orthorhombic GeZr in #62; DFT-LDA; atomic volume 17.9 Å³/atom